DFT results

According to rev-vdW-DF2, S adsorbed on Al/Ir-terminated IrAl(110) (S areal density 2.0 nm⁻², minimum-energy site) has a vibrational frequency of S in the fixed host (lowest of three modes) of 201 cm⁻¹, a vibrational frequency of S in the fixed host (middle of three modes) of 229 cm⁻¹ and a vibrational frequency of S in the fixed host (highest of three modes) of 326 cm⁻¹. According to rev-vdW-DF2, atomic S on the Al/Ni-terminated NiAl(110) surface (1.4 S atoms/nm², most stable site) has a vibrational frequency of S in the fixed host (lowest of three modes) of 125 cm⁻¹, a vibrational frequency of S in the fixed host (middle of three modes) of 230 cm⁻¹ and a vibrational frequency of S in the fixed host (highest of three modes) of 273 cm⁻¹.